Compound; Symmetry; Case; Theory; Result
trigonal Pt₅S₅Se₄Te; P3m1; neutral sulfur on the platinum site (site 1 of 5), supercell of 45 atoms; r2SCAN+rVV10; D(E) averaged from about 0.4 eV below to about 0.4 eV above E_F 0.220 states/eV per atom
trigonal TaSn₄S₆Se₄; P3m1; -; LDA; D(E) averaged from about 0.4 eV below to about 0.4 eV above E_F 0.194 states/eV per atom
orthorhombic MgZr₂N₃; Pnma; -; GGA-PBEsol; D(E) averaged from about 0.4 eV below to about 0.4 eV above E_F 0.167 states/eV per atom
orthorhombic Ir₃Co; Pmmm; neutral vacancy on the iridium sublattice (next to 4 Co and 8 Ir), supercell of 32 atoms; GGA-PBEsol; "D(E) averaged from about 0.4 eV below to about 0.4 eV above E_F 1.175 states/eV per atom; spin polarization near the Fermi level -7.38 %; total spin moment m_s of the cell 9.736 μB; maximum spin magnetic moment on a single atom 1.254 μB"